DFT results

Task: estimate the WC result for Sn4Co2Fe (space group I4/mmm, No. 139).
Answer: density of states within about 0.2 eV of the Fermi level 0.689 states/eV per atom, spin polarisation near the Fermi level -15.11 % and largest spin moment on one atom 1.503 μB

Q: What does r²SCAN+rVV10 give for Ru3Ag2Co3 (space group P3m1, No. 156) (on the lattice of Co3Ag2Cu3)?
A: The density of states within about 0.2 eV of the Fermi level is 0.845 states/eV per atom, the spin polarisation near the Fermi level is -1.71 % and the largest spin moment on one atom is 2.027 μB.

Q: What does TPSS give for In3MgSr2 (space group Cm, No. 8)?
A: The density of states within about 0.2 eV of the Fermi level is 0.425 states/eV per atom.

Q: What does DFT-HSE06 give for GaInAuCa (space group C2/m, No. 12) (at 3 GPa)?
A: The density of states within about 0.2 eV of the Fermi level is 0.238 states/eV per atom.

Q: What does v2-sregTM give for CuAg2Mo2 (space group I4mm, No. 107) (at 12 GPa)?
A: The density of states within about 0.2 eV of the Fermi level is 0.640 states/eV per atom.

Q: What does vdW-DF-C09 give for Zn3Au2 (space group R-3m, No. 166) (on the lattice of Pd2Zn3)?
A: The density of states within about 0.2 eV of the Fermi level is 0.209 states/eV per atom.

Q: What does DFT-PBEsol give for Zr2MoB6 (space group P6/mmm)?
A: The density of states within about 0.2 eV of the Fermi level is 0.434 states/eV per atom, the shear modulus (Hill average) is 197.6 GPa, the Young's modulus (Hill average) is 475.9 GPa, the elastic constant C11 is 574.1 GPa, the elastic constant C12 is 70.77 GPa and the elastic constant C13 is 195.1 GPa.

Q: What does TPSS give for Pd3TeS3Se2 (space group Cm) (on the lattice of Pt3TeS3Se2)?
A: The density of states within about 0.2 eV of the Fermi level is 0.392 states/eV per atom.

Q: What does r²SCAN+rVV10 give for Hg2SeTe (space group R3m)?
A: The density of states within about 0.2 eV of the Fermi level is 0.412 states/eV per atom and the mean Fermi velocity is 4.920 10⁵ m/s.

Q: What does DFT-PBEsol give for Ti3N (space group R-3c)?
A: The density of states within about 0.2 eV of the Fermi level is 0.788 states/eV per atom, the shear modulus (Hill average) is 85.56 GPa, the Young's modulus (Hill average) is 219.3 GPa, the elastic constant C11 is 281.4 GPa, the elastic constant C12 is 104.4 GPa and the elastic constant C13 is 110.7 GPa.

Task: estimate the WC result for Hf2GeN (space group P63/mmc) (-1.2% biaxial strain in the (0001) plane).
Answer: density of states within about 0.2 eV of the Fermi level 0.344 states/eV per atom

Q: What does DFT (LDA) give for NiAs-type IrSb?
A: The density of states within about 0.2 eV of the Fermi level is 0.495 states/eV per atom and the mean Fermi velocity is 7.172 10⁵ m/s.